compound & space group & system & method & remark & A_iso(²⁹Si) [MHz] & axial component b of the ²⁹Si hyperfine tensor (A∥ = a + 2b) [MHz] \\
\hline
4H-SiC & P63mc & interstitial C next to interstitial F, 4H polytype, charge -2, spin 1/2, about Cs symmetry, nucleus: Si with 5 C at 1.86 to 1.95 Å, 1.87 Å from the atom with the most spin & HSE06 hybrid DFT & the isotropic part lacks core polarization & 21.7 & 0.22 \\
diamond cubic Si & - & copper substitutional (Cu_Si), charge 0, spin 1/2, about Cs symmetry, nucleus: Si with 3 Si at 2.34 to 2.37 Å and 1 Cu at 2.37 Å, with the most spin, mean of 2 alike & PBEsol on HSE06 geometries & not the lowest state that a search found; not HSE06's ground state; a mean over unlike nuclei or directions; may be spin-contaminated; sensitive to the k-mesh; rough, as it's sensitive to the k-mesh; the isotropic part lacks core polarization & -71.4 & -16.6 \\
beta-Si3N4 & - & magnesium atom occupying a silicon lattice site complexed with a vacant nitrogen site (Mg_Si–Va_N), charge 0, spin 1/2, on the N site with 3 Si at a mean 1.73 Å, about Cs symmetry, nucleus: Si with 4 N at 1.72 to 1.76 Å, 4.75 Å from the atom with the most spin, mean of 2 alike & DD-PBE0 on HSE06 geometries & this charge is never the stable one; the isotropic part lacks core polarization & -6.71 & -0.44 \\
alpha-quartz SiO2 & - & germanium atom occupying a silicon lattice site complexed with an oxygen interstitial (Ge_Si–O_i), charge +1, spin 1/2, about C1 symmetry, nucleus: Si with 4 O at 1.60 to 1.63 Å, 4.71 Å from the atom with the most spin & PBEsol on HSE06 geometries & the isotropic part lacks core polarization & -0.76 & -0.33 \\
sinoite (Si2N2O) & - & carbon atom occupying a nitrogen lattice site complexed with a vacant oxygen site (C_N–Va_O), charge +2, spin 1/2, about C1 symmetry, nucleus: Si with 1 O at 1.62 Å and 3 N at 1.71 to 1.74 Å, 4.46 Å from the atom with the most spin & DD-PBE0 on HSE06 geometries & the isotropic part lacks core polarization & -5.34 & -0.75 \\